{"formula": "HgMn3Te4", "sg": "P-3m1", "case": "FM", "xc": "LDA", "magnetic moment per atom [μB per atom]": 1.34}
{"formula": "FeCo3", "sg": "Pm-3m", "xc": "r²SCAN", "magnetic moment per atom [μB per atom]": 2.03}
{"formula": "ZnFeO2", "sg": "P4/mmm", "case": "in the unit cell of CdFeO2", "xc": "r²SCAN", "magnetic moment per atom [μB per atom]": 0.95}
{"formula": "HfRuN2", "sg": "P4/mmm", "xc": "GGA-PBE", "magnetic moment per atom [μB per atom]": 0.13}